Simulation summary

Formula & Symmetry & Case & Theory & Remark & Result & expt. \\
\hline
ZrTeSe4 & #12 & under biaxial strain of -1.5% in the (100) plane & GW (G0W0 from r²SCAN) & - & calculated minimum direct energy gap 1.037 eV & - \\
YCo & #194 & - & hybrid DFT (HSE06) & - & heat of formation -0.22 eV per atom & - \\
Al7Sb5As2 & #160 & under biaxial strain of -2% in the (0001) plane & PET-OMAD-S (machine-learned potential) & - & V/N 26.5 Å3/atom & - \\
C17H10FN3O2 & #2 & at 4.5 gigapascals & PET-OMat-S+D3(BJ) (machine-learned potential) & - & min. optical phonon freq. at Γ (imag. as negative) 44.99 cm^-1 & - \\
Ni8Si & #139 & - & DFT (r2SCAN) & - & single-crystal elastic constant C13 184.3 GPa; single-crystal elastic constant C33 305.2 GPa; single-crystal elastic constant C44 139.8 GPa; maximum spin magnetic moment on a single atom 0.554 μ_B; ν_H 0.307; longitudinal sound speed in the polycrystalline material 6.378 km/s & - \\
ScZnIn2 & #123 & - & MACE-MPA-0 (machine-learned potential) & - & heat of formation -0.31 eV per atom & - \\
HfWO5 & #6 & under biaxial strain of -1% in the (001) plane & DFT (PBEsol) & - & strain energy 3.652 meV per atom; average in-plane stress (tensile positive) -4.292 GPa & - \\
Cr2ZnN & #194 & - & DFT (PBEsol) & - & V/N 10.5 Å3/atom & - \\
HfZr2Pt4Ge4 & #71 & - & DFT (r2SCAN) & - & D(E) averaged from about 0.4 eV below to about 0.4 eV above E_F 0.309 states/eV per atom; G_Hill 70.61 GPa; modulus of elasticity (Hill average) 187.4 GPa; ν_H 0.327; longitudinal sound speed in the polycrystalline material 4.672 km/s; S-wave velocity of the polycrystalline material 2.367 km/s & - \\
ScHfCoNi & #216 & +3.38% shear, axes [001] and [110] & DFT-LDA & - & D(E) averaged from about 0.2 eV below to about 0.2 eV above E_F 0.857 states/eV per atom; average band velocity magnitude at E_F 4.135 10⁵ m/s & - \\
Ag3In2 & #70 & - & SevenNet-0 (machine-learned potential) & without LO-TO splitting & maximum zone-center phonon frequency (no LO-TO splitting) 153 cm^-1 & - \\
Ba2SrTi3O9 & Pm & - & SCAN & doubtful & harmonic mean of the directional hole effective masses 1.270 m_e & - \\
Au4TeO5 & I4mm & - & DFT (r2SCAN) & - & ρ 10.63 g cm⁻³; average nearest-neighbor distance 2.002 Å; a-axis lattice constant 7.014 Å; lattice constant c 6.324 Å; Au-site bond length averaged over the 6 nearest neighbours 2.570 Å & - \\
Rh2AgGe & #123 & P4/mmm site ordering, fraction of unlike pairs = 33% & hybrid DFT (HSE06) & - & D(E) averaged from about 0.4 eV below to about 0.4 eV above E_F 0.319 states/eV per atom & - \\
hexagonal dinickel silicide & - & - & WC & doubtful: it includes the strain energy of another functional's geometry & heat of formation -0.54 eV per atom & Ni2Si (Pnma): formation enthalpy = -33.5 kcal/mol (298 K) \\
Cs2CaCd2S4 & C2/m & - & DFT (PBEsol) & - & S-wave velocity of the polycrystalline material 1.948 km/s; Debye temperature Θ_D from the average sound velocity 212.4 K & - \\
Rb2Cd2SbBi & P4mm & - & LAK & doubtful: it includes the strain energy of another functional's geometry & heat of formation -0.45 eV per atom & - \\
VSn2S3Te2Se & #8 & fixed TaSn2S3Te2Se cell & r²SCAN+rVV10 & doubtful & D(E) averaged from about 0.2 eV below to about 0.2 eV above E_F 0.400 states/eV per atom & - \\
Hf6RhGa2 & #189 & - & SevenNet-0 (machine-learned potential) & without LO-TO splitting & maximum zone-center phonon frequency (no LO-TO splitting) 134 cm^-1 & - \\
NpRh2Ge2 & #139 & +4.5% axial strain in the [001] direction & DFT (PBEsol) & - & net magnetic moment μ 0.83 μB/atom & - \\
CuFeBr2I2 & P1 & - & hybrid DFT (HSE06) & - & V/N 36.9 Å3/atom & - \\
Y2RePt3Si4 & #115 & under biaxial strain of +3% in the (001) plane & HISS & - & V/N 17.4 Å3/atom & - \\
Zr3NbN & Pm-3m & - & DFT (PBEsol) & doubtful: two programs disagree under PBEsol & heat of formation -0.75 eV per atom & - \\
CsCaI3 (cesium calcium iodide) & #63 & - & PBEsol0 & - & calculated minimum direct energy gap 5.295 eV & - \\